DFT results

Q: What does LAK on r2SCAN geometries give for an H atom (of a hydroxyl; nearest O at 0.983 and 1.80 Å; its O has Ga at 2.02 Å (which has 5 O), In at 2.28 Å (6 O), In at 2.33 Å (5 O)) at interstitial H (charge +1; as a hydroxyl; nearest metals In at 2.5 Å, In at 2.7 Å, In at 2.7 Å, Ga at 2.7 Å and Ga at 2.8 Å) in InGaZnO₄ (amorphous) (remark: such values missed their lab check, which had only other elements; a learned potential made the glass)?
A: The quadrupole coupling C_Q of ²H is 0.239 MHz and the field-gradient asymmetry η is 0.07.